DFT results

Calculations on the etch step (*O)3Si(OH) + HF(g) + NH3(g) → (*O)3SiF + H2O(g) + NH3(g) (HF replacing OH, with NH3 as the proton's relay) on α-quartz SiO2(10-10) at 7.6 vicinal silanol groups/nm² (periodic slab with a lateral area of 1.31 nm²) with r²SCAN+rVV10 (remark: not checked against measurements) yield a reaction energy from separated reactants to separated products of 0.03 eV, a reaction energy from separated reactants to adsorbed products of -1.28 eV and an E(both gaseous products desorbed) − E(both adsorbed) of 1.30 eV.
Calculations on the Ga_Al-Y_Al complex in wurtzite AlN (charge +1, spin 1/2, about C1 symmetry, nucleus: Al with 4 N at 1.85 to 1.90 Å, 5.23 Å from the atom with the most spin) with PBEsol on HSE06 geometries yield a ²⁷Al C_Q of 2.39 MHz and a net unpaired spin inside the atomic Voronoi polyhedron of 0.000 electrons.
Calculations on a shorted capacitor of polar (Pca21) HfO2 (111) between Ru(0001) electrodes (6 cation planes thick, hcp Ru strained to fit the film, abrupt single-domain model, polarization counted from cubic fluorite, with 1 O removed for each outermost cation at its top interface, polarized toward the top interface) with r²SCAN+rVV10 (remark: not checked against measurements; includes any change in the interface's reconstruction) yield an energy relative to the stoichiometric interface (O2 reference at 0 K, uncorrected) of 4.46 eV per O removed.
Calculations on the aqueous cleavage of the Al-Sb bond of AlCl2(H2O)-SbH2 (a cluster model of AlSb) by OH⁻ (3 further explicit waters, etchant at 1 mol/L, hydrolysis) with LC-ωPBE-D3(BJ)/SMD//B3LYP-D4 (remark: this method missed its lab check; includes the metal's uptake of water; the metal may hold too few waters) yield a Gibbs free energy of the reactant complex relative to the separated reactants at 25 °C of -78.3 kJ mol⁻¹, a ΔG(TS1) relative to the separated reactants, Al-Sb bond breaking, 25 °C of -47.7 kJ mol⁻¹, a Gibbs energy of the intermediate relative to the separated reactants, with the bond broken and no new group other than water on the metal, 25 °C of -67.8 kJ mol⁻¹, a TS2 free energy referenced to the free reactants (H-transfer step, T = 25 °C) of -62.5 kJ mol⁻¹ and a relative Gibbs energy of the post-reaction complex (25 °C, separated reactants as zero) of -142.4 kJ mol⁻¹.
Calculations on the etch step (*Si)(*SiH)2SiH + NF2(g) → (*Si)(*SiH)2Si• + NHF2(g) (NF2• taking H) on H/Si(110) at a coverage of one H on every top-layer Si atom (periodic slab with a lateral area of 1.25 nm²) with r²SCAN+rVV10 (remark: its k-points omit Γ, so the gap may be too wide) yield a highest occupied orbital energy of the initial slab on the absolute vacuum scale of -5.31 eV, an E_LUMO − E_vac of the slab before reaction of -3.23 eV and a highest occupied orbital energy ε_HOMO of the slab relative to E_vac (post-step, any volatile product removed) of -5.07 eV.
Calculations on Ta(CH3)3Cl2 on Al-terminated Al3Ta(110) with 17.9 Ta atoms per nm² preadsorbed (simulation cell of 1.4 nm² in the surface plane) with optB88-vdW//rev-vdW-DF2 (remark: the same calculation in rev-vdW-DF2 missed its lab check on clean surfaces; it may split as it lands) yield an adsorbate binding energy (negative = attractive) of -5.35 eV.
Calculations on [Ce(H2O)8]³⁺(aq) + C4H5NO4²⁻(aq) ⇌ [Ce(C4H5NO4)(H2O)6]⁺(aq) + 2 H2O (ligand, in any protonation state: iminodiacetate) with LC-ωPBE-D3(BJ)/SMD//B3LYP-D4 with no outer waters (remark: the same calculation in ωB97M-V/SMD missed its lab check; the method's mean absolute error on like measurements is 10.4 log units; a structure keeps a stray imaginary mode) yield a binding constant expressed as log10 K at 25 °C of 17.3.
Calculations on Sr-doped antipolar orthorhombic Pbca Hf0.5Zr0.5O2 with 3.12% Sr on the cation sites and 1.56% charge-compensating O vacancies on the O sites (in-plane lattice fixed to the polar phase's (001) plane at +2% biaxial strain, most stable orientation of this phase, one Zr16Hf15SrO63 special quasirandom structure) with HSE06 on r²SCAN+rVV10 geometries (remark: not checked against measurements) yield a shift of the highest occupied level from its position in the polar Pca2_1 film, using anion alignment of -0.14 eV and a ΔE_C relative to the polar Pca21 film (aligned at the anions) of 0.36 eV.
Calculations on a Si dangling bond (backed by three N) with As in place of the Si near the interface of Si3N4 on the polar faces of Al0.25Ga0.75N (1.0 Å into the amorphous Si3N4 from interface 2, the N face, (000-1), of Al0.25Ga0.75N against Si3N4) with HSE06 (remark: one site in one model; not checked against measurements) yield a passivation reaction energy (negative if exothermic) exchanging atoms with grey As and Si (Fermi level at mid-gap of Al0.25Ga0.75N) of 2.47 eV.
With ωB97M-V/SMD//B3LYP-D4, we obtain for Si–C bond cleavage in the SiC or SiCO cluster model SiF3-CH2CH2SiH3 by HF2⁻ in aqueous solution (explicit solvation by 3 further H2O, 1 mol dm⁻³ etchant, by an associative mechanism) (remark: this method missed its lab check; the change with temperature is unreliable; B3LYP-D4 and ωB97M-V disagree, so the saddle may be misplaced) a Gibbs energy of activation at 80 °C taken as the largest increase from the reactants or any preceding minimum of 116.4 kJ mol⁻¹ and a log10 of the per-bond transition state theory rate in s⁻¹ at 80 °C in 1 M etchant of -4.4.
With DD-PBE0 on HSE06 geometries, we obtain for the N_O-Sr_Hf complex in ordered Hf0.5Zr0.5O2 in Pc (polar orthorhombic phase, Hf and Zr in alternate (001) planes, charge 0, spin 1/2, on the O site with 2 Hf and 1 Zr at a mean 2.11 Å, about C1 symmetry, nucleus: Zr with 6 O at 1.99 to 2.26 Å and 1 N at 2.19 Å, 2.19 Å from the atom with the most spin) a ⁹¹Zr nuclear quadrupole coupling constant (NQCC) of -35.2 MHz and a net unpaired spin inside the atomic Voronoi polyhedron of -0.009 electrons.
With HSE06 on r²SCAN+rVV10 geometries, we obtain for t-HfO2 (space group P42/nmc) with uncompensated vacancies on 3.12% of the O sublattice (coherent with the polar phase's (001) plane at -2% biaxial strain, in its own energetically preferred orientation, Hf32O62 simulation cell) (remark: not checked against measurements) a shift of the highest occupied level from its position in the polar Pca2_1 film, using anion alignment of 0.36 eV and a ΔE_C relative to the polar Pca21 film (aligned at the anions) of 0.28 eV.
With r2SCAN, we obtain for the Lu_Hf-W_Hf complex in monoclinic HfO2 in P2_1/c (charge-state-specific ground-state geometry) (remark: not checked against measurements) a lowest eigenvalue of the elastic dipole tensor in charge state +1, with the Fermi level at the VBM (positive for lattice expansion) of -3.3 eV, a median eigenvalue of P_ij for q = +1 and E_F = E_v (positive = lattice expansion) of -1.1 eV and a highest principal component of the elastic dipole tensor, P_max (charge state +1, Fermi level at the valence band maximum, positive for expansion of the host) of 1.5 eV.
Calculations on an ordered monolayer of the phosphonic acid C6H2F5O3P (R-PO(OH)2 → RPO3H* + ½ H2, R = pentafluorophenyl) on bare Ru(0001) substrate (surface density 3.97 molecules per nm², 2 in each cell) with r²SCAN+rVV10 on rev-vdW-DF2 geometries (remark: not checked against measurements) yield a SAM formation energy per molecule vs the unfunctionalized surface and gas-phase precursor (negative if exothermic) of -2.93 eV and a Φ_bare of 5.17 eV.
With r2SCAN, we obtain for an O atom (bonded to 2 Ga and 1 Zn; 3.23 Å from the defect) at an O vacancy with one H 3.6 Å away (charge -1; as H on metal; the missing O was bonded to 1 Ga and 3 Zn; the metals nearest to the vacant site are Zn at 1.2 Å, Ga at 1.6 Å, Zn at 2.4 Å, Ga at 3.0 Å and Ga at 3.5 Å) in amorphous oxide with a metal composition of In:Ga:Zn = 1:3:2 (remark: not checked against measurements; a learned potential made the glass; metals trap two of the electrons, and in HSE06 such forms are almost never as stable as charge +1; without the cell's charged background, about 0.2 eV higher per unit of positive charge; with the core hole its sign may differ) a ΔE_B(O 1s, initial state) with respect to the pristine-film O average of -0.14 eV and a change in the atom's initial-state O 1s binding energy on introducing the defect of -0.44 eV.
Calculations on the aqueous cleavage of the Sn-O bond of Sn(OH)3-OZn(OH)(H2O)2 (a cluster model of an oxide of In, Ga, Zn or Sn, such as IGZO or ITO) by oxalic acid (1 M etchant, 3 more waters treated explicitly, bond from the metal to the incoming group forms first) with LC-ωPBE-D3(BJ)/SMD//B3LYP-D4 (remark: this method missed its lab check; the metal has fewer neighbors than in many solids, so may react far more easily than its film; the metal may hold too few waters; ωB97M-V's barriers on metals are below measured ones; forms with a further bridge, which can be much lower, were left out) yield a Gibbs energy of activation at 25 °C taken as the largest increase from the reactants or any preceding minimum of 86.0 kJ mol⁻¹ and a log10 of the per-bond transition state theory rate in s⁻¹ at 25 °C in 1 M etchant of -2.3.